First-principles data

At the HSE06 level, α-GeTe [R3m] shows a computed band gap of 0.77 eV. Experimentally, GeTe (R3m) has an optical gap of 0.8 eV (crystalline, approximate absorption edge, probably Burstein-shifted above the true gap).

At the HSE06 level, FrPtClF$_{5}$ [Cm, monoclinic] (remark: doubtful: it relaxed to a cell whose proportions differ from the given one's by over 8%) shows a formation energy of -1.57 eV per atom.

At the PBEsol level, ScPt$_{2}$Al$_{3}$ [P6/mmm, hexagonal] (constrained to the YPt$_{2}$Al$_{3}$ lattice) shows a lowest optical phonon at the zone centre (negative if imaginary) of 17.79 cm⁻¹.

At the LDA level, Sr2SnI6 [C2/m] (+1.5% biaxial strain in the (001) plane) shows a volume of 41.0 Å³ per atom.